Simulation summary

When the (010) facet of GaAl2Sb3 (space group Cc) (19.5 Å film) is calculated with HSE06 hybrid DFT, the calculated bandgap is 1.16 eV. We ran HSE06 hybrid DFT on Zn substituting for Pt in Ti2Pt2Pd (space group P4/mbm) (1 in 12) and found that its substitution energy E_sub is 1.76 eV. We ran HSE06 hybrid DFT on the (11-20) facet of Cu4Al3 (space group R3m) (6.8 Å film) and found that its calculated bandgap is 0.00 eV. When bulk Cu4Al3 (monoclinic) is measured, the band gap is 0 eV (metallic, no gap). We ran PBEsol+DMFT on Cr substituting for Lu in M'-LuTaO4 (space group P2/c) (1 in 4) and found that its long-time d-shell moment in the paramagnet (maximum over sites) is 2.946 μ_B and its largest instantaneous d-shell magnetic moment is 3.079 μ_B. When a Nb atom occupying a Zr lattice site (NbZr) (site 1 of 2) in Zr4ZnGaC2 (space group P-6m2) (1 in 16) is calculated with HSE06 hybrid DFT, the substitution energy E_sub is 0.14 eV. When NbWO4 (space group I4_1md) is calculated with r2SCAN meta-GGA, the N(E) within ~0.4 eV of E_F is 0.318 states/eV per atom. When a (010) film of Ni3AsS (about 13 Å thick (on the ordered crystal's own axes)) is calculated with HSE06 hybrid DFT, the calculated bandgap is 0.00 eV. When the (100) facet of RbCaCl3 (space group I4/mcm) (14.7 Å film) is calculated with HSE06 hybrid DFT, the calculated bandgap is 6.15 eV. When a (100)-oriented film of Ti2Pt2In (about 7 Å thick (on the ordered crystal's own axes)) is calculated with DFT-LDA, the workfunction is 4.45 eV. We ran r2SCAN meta-GGA on a neutral Co vacancy (site 1 of 2) in Fe11Co2Pt2Ni (space group Pmm2) (32-atom cell) and found that its average nearest-neighbor outward relaxation at the defect site is -0.064 Å and its maximum host-atom displacement Δr_max is 0.076 Å. When Cd6TeSe5 (space group P1) is calculated with DFT (PBEsol), the density ρ is 6.430 g/cc, the mean NN distance is 2.666 Å, the unit-cell edge length a is 4.280 Å, the unit-cell parameter b is 7.345 Å, the c-axis length is 10.70 Å and the Te–neighbour distance averaged over the 4 closest atoms is 2.806 Å. When neutral Ge on the Ir site (GeIr) (6-fold site) in Ti4Ir7Ge6 (space group Im-3m) (34-atom cell) is calculated with r2SCAN+D3(BJ), the N(E) within ~0.4 eV of E_F is 0.656 states/eV per atom.